Computed values

Crystal  Space group  System  Theory  Binding energy relative to the Fermi level [eV]  Chemical shift of the core level [eV]  Initial-state CLS [eV]  Screening contribution to the core-level shift [eV]
V3S4  C2/m  V 2p core level, reference: vanadium, in space group 229  r²SCAN  512.35  0.25  0.34  -0.09